Simulation summary

When a N-for-C substitution (N_C) (next to 3 Hf and 3 Ti) in HfWTi2C4 in R-3m, no. 166 (substituted fraction x = 1/16) is calculated with HSE06 (remark: doubtful: it includes the strain energy of another functional's geometry), the substitution energy E_sub is -1.98 eV.

When a Si-for-Co substitution (Si_Co) (next to 3 B) in Cr23C6-type Co23B6 (substituted fraction x = 1/23) is calculated with PBEsol, the substitution energy E_sub is -0.38 eV.

We ran LDA on Sb substituting for Pb (site 2 of 3) in Pb4Se3Te in Imm2 (1 in 16) (remark: doubtful: it includes the strain energy of another functional's geometry) and found that its substitution energy E_sub is 0.92 eV.

We ran PET-OMat-S (machine-learned potential) on a Re-for-Mo substitution (Re_Mo) (next to 2 Mo, 8 Pt and 2 W) in WMoPt2 in Pm, no. 6 (substituted fraction x = 1/8) and found that its substitution energy E_sub is 0.30 eV.

When a Ba-for-La substitution (Ba_La) in LaRhP in I41md, no. 109 (substituted fraction x = 1/10) is calculated with SevenNet-l3i5 (machine-learned potential), the substitution energy E_sub is 1.43 eV.

We ran r2SCAN+SOC on a Te-for-As substitution (Te_As) (site 2 of 2) in In8N3As5 in I-4m2, no. 119 (substituted fraction x = 1/10) (remark: doubtful: it includes the strain energy of another functional's geometry) and found that its substitution energy E_sub is -0.04 eV.

When an Y-for-Ba substitution (Y_Ba) in BaCu2O2 in I41/amd, no. 141 (substituted fraction x = 1/6) is calculated with r2SCAN+rVV10, the substitution energy E_sub is -0.05 eV.

When a Ta-for-Zr substitution (Ta_Zr) in ZrNi2Si2 in I4/mmm, no. 139 (substituted fraction x = 1/5) is calculated with AM05 (remark: doubtful: it includes the strain energy of another functional's geometry), the substitution energy E_sub is 1.63 eV.

We ran HSE06 on an In-for-Al substitution (In_Al) in AgAlSe2O8 in C2/m, no. 12 (substituted fraction x = 1/4) (remark: doubtful: it includes the strain energy of another functional's geometry) and found that its substitution energy E_sub is 3.75 eV.

When a Ru-for-Fe substitution (Ru_Fe) in Be4FeSi in F-43m, no. 216 (substituted fraction x = 1/8) is calculated with MS2 (remark: doubtful: it includes the strain energy of another functional's geometry), the substitution energy E_sub is -0.91 eV.

We ran r2SCAN on an O-for-S substitution (O_S) (site 1 of 2) in Ag2HgSnS3Se in Cm, no. 8 (substituted fraction x = 1/12) and found that its substitution energy E_sub is -0.45 eV.

We ran HSE06 on a Pb-for-Al substitution (Pb_Al) in Ga3AlP3As in Pmm2, no. 25 (substituted fraction x = 1/4) (remark: doubtful: it includes the strain energy of another functional's geometry) and found that its substitution energy E_sub is 2.88 eV.

We ran PBEsol on a Sb-for-Ge substitution (Sb_Ge) (site 7 of 9) in Sn2Ge9Si in P3m1, no. 156 (substituted fraction x = 1/36) (remark: doubtful) and found that its substitution energy E_sub is 0.42 eV.

When an Al-for-Sn substitution (Al_Sn) (site 2 of 3) in CaNb6Sn6 in P6/mmm, no. 191 (substituted fraction x = 1/18) is calculated with r2SCAN+rVV10, the substitution energy E_sub is 0.58 eV.

We ran HSE06 on a Li-for-Sn substitution (Li_Sn) in Ti2Sn in P63/mmc, no. 194 (substituted fraction x = 1/12) (remark: doubtful) and found that its substitution energy E_sub is 2.25 eV.

When a Ti-for-Sc substitution (Ti_Sc) (next to 1 Co, 4 Rh, 6 Sc and 3 Zn) in Sc4Rh2CoZn in R-3m, no. 166 (substituted fraction x = 1/16) is calculated with MS0 (remark: doubtful: it includes the strain energy of another functional's geometry), the substitution energy E_sub is 0.29 eV.